Computed values

hydroxyl-terminated monoclinic HfO2(-111) with 2.3 terminal and 2.3 bridged OH per nm², gain peak (mostly the antisymmetric C-H stretch of CH3 bonded to Si) in the infrared difference spectrum (after less before, reacting groups only, field normal to the surface, 20 cm-1 line width) of the step O-H* + SiMe3Cl → O-SiMe3* + HCl, 1.3 nm² supercell by r2SCAN+rVV10 (remark: such values missed their lab check in r2SCAN+rVV10; the product may have lower forms) -> band position (harmonic approximation) 3087 cm⁻¹
otherwise H-covered Si(001)-2×1, with its top layer of Ge, band of the symmetric Ge-B stretch of BH2 bonded to two Ge (one mode per cell) at the reacting site after the step B2H6(g) → BH3* + BH3(g) (at the two atoms of one dimer (bare Ge and bare Ge)), 2.4 nm² supercell by PBEsol (remark: the product may have lower forms) -> band position (harmonic approximation) 462 cm⁻¹
(101)-oriented alpha-cristobalite SiO2 with 4.9 Q3 Si-OH surface sites per nm², band of the O-H stretch of OH bonded to Hf (one mode per cell) at the reacting site after the step Hf-O-H* + ZrCl4 → Hf-O-ZrCl3* + HCl (earlier: HfCl4 binds at O-H and loses Cl as HCl, then H2O replaces the grafted group's Cl with OH, releasing HCl (three times)), 1.6 nm² supercell by PBEsol (remark: such values missed their lab check in r2SCAN+rVV10; the product may have lower forms) -> band position (harmonic approximation) 3754 cm⁻¹
diamond-cubic germanium in Fd-3m, #227, point defect C_Ge, at the measured lattice, charge 0, Td symmetry, local vibrational mode: the only one, 3-fold degenerate by PBEsol -> harmonic frequency calculated in the 64-atom host supercell with one k-point 515 cm⁻¹
surface-hydroxylated α-Al2O3(0001) with bridge-bonded OH at an areal density of 15.3 nm⁻², band of the bend of OH bonded to two Al and Hf (mixed with the bend of OH bonded to two Al; the highest in wavenumber of 3 such; one mode per cell) at the reacting site after the step O-H* + Hf(OMe)4 → O-Hf(OMe)3* + MeOH, 1.4 nm² supercell by r2SCAN+rVV10 (remark: such values missed their lab check in r2SCAN+rVV10; the product may have lower forms) -> band position (harmonic approximation) 1001 cm⁻¹, harmonic vibrational frequency upon H-to-D isotopic substitution 753 cm⁻¹
bare β-Si3N4(0001), band of the rock of CH3 bonded to N (the 2nd highest in wavenumber of 3 such; 6 modes per cell) at the reacting site after the step Hf(NEtMe)4 → Hf(NEtMe)3* + NEtMe*, 1.5 nm² cell by r2SCAN+rVV10 (remark: such values missed their lab check in r2SCAN+rVV10; the product may have lower forms) -> intensity-weighted average harmonic wavenumber 1153 cm⁻¹
wurtzite zinc(II) oxide, H_i-Mg_Zn complex, charge +1, Cs symmetry, local vibrational mode: the highest of 7 found about its light atoms, mainly a stretch of O-H by HSE06 at r2SCAN's lattice -> harmonic wavenumber ν̃ 3825 cm⁻¹
gaseous NiFCl⁺, quartet, cation of: chlorofluoronickel by ωB97X-D3(BJ) (remark: a ground state's spin is unsure) -> harmonic vibrational frequency of mode 1 of 4 (ascending order) 35 cm⁻¹, harmonic vibrational frequency of mode 2 of 4 (ascending order) 122 cm⁻¹, harmonic vibrational frequency of mode 3 of 4 (ascending order) 246 cm⁻¹, harmonic vibrational frequency of mode 4 of 4 (ascending order) 801 cm⁻¹